Computed values

formula	case	theory	remark	length of the O–Si bond [angstrom]	O–Si bond length to the adsorbate [angstrom]	H···A hydrogen-bond length (accepted from O) [angstrom]
α-cristobalite SiO2(101) slab with single (Q3) silanols at a coverage of 4.9 nm⁻²	surface O atom (bonded to Si, and to Si of the adsorbate; accepting an H bond from O; 0.1 Å above the adsorbate-free surface's top heavy atom) beside the adsorbed product of the step O-SiH(NMe2)2* + O3 → O-Si(NMe2)2(OOOH)* (earlier: SiH(NMe2)3 binds at O-H and loses NMe2 as HNMe2), coverage 0.61 per nm²	r2SCAN+rVV10	the product may have lower forms	1.62	1.63	2.20